According to HSE06//r²SCAN+rVV10, the reaction OH(surface) + 1/2 Br2(g) → Br(surface) + 1/2 O2(g) + 1/2 H2(g) on amorphous HfO2 with 6.7 OH per nm², after replacing 5.0 OH per nm² by Br (1.20 nm² cell) (remark: not checked against measurements; a rebuilt layer, which a real surface needn't reach; one patch of a glass that a learned potential made) has a mean energy of reaction for building up this coverage from zero of 1.82 eV.
According to HSE06//r²SCAN+rVV10, the reaction N(surface) + 3/2 Br2(g) → 3 Br(surface) + 1/2 N2(g) on initially bare (10-10) surface of AlN after replacing 3.2 N per nm² with 3 Br each (0.93 nm^2 surface supercell) (remark: not checked against measurements; a rebuilt layer, which a real surface needn't reach) has a mean energy of reaction for building up this coverage from zero of -3.88 eV.